With GGA-PBEsol, we obtain for diniobium carbide [P-3m1, trigonal] (uniaxial [0001] strain of -3.6%) (remark: without LO-TO splitting) a maximum zone-center phonon frequency (no LO-TO splitting) of 643 1/cm.
With MACE-MPA-0 (machine-learned potential), we obtain for KHCl2 [C2/c] (remark: doubtful: it relaxed to a cell whose proportions differ from the given one's by over 8%; without LO-TO splitting) a maximum zone-center phonon frequency (no LO-TO splitting) of 997 1/cm.
Calculations on CsRb2InCl6 [R3] with r²SCAN (remark: without LO-TO splitting) yield a maximum zone-center phonon frequency (no LO-TO splitting) of 270 1/cm.
With SevenNet-0 (machine-learned potential), we obtain for ordered KTa0.75Nb0.25O3 [Im-3m, cubic] (remark: without LO-TO splitting) a maximum zone-center phonon frequency (no LO-TO splitting) of 847 1/cm.
With GGA-PBEsol, we obtain for CdBeSe2 [Cm] (remark: without LO-TO splitting) a maximum zone-center phonon frequency (no LO-TO splitting) of 503 1/cm.
With r²SCAN, we obtain for CdPd [Pm-3m, cubic] (at the lattice parameters of PdIn) (remark: without LO-TO splitting) a maximum zone-center phonon frequency (no LO-TO splitting) of 151 1/cm.
With r²SCAN, we obtain for Cl6NaRbTe [P312, trigonal] (remark: without LO-TO splitting) a maximum zone-center phonon frequency (no LO-TO splitting) of 278 1/cm.
Calculations on ordered Rb3AuI0.5Br1.5 [C2, monoclinic] (at the lattice parameters of Cs6Au2IBr3) with GGA-PBEsol (remark: without LO-TO splitting) yield a maximum zone-center phonon frequency (no LO-TO splitting) of 76 1/cm.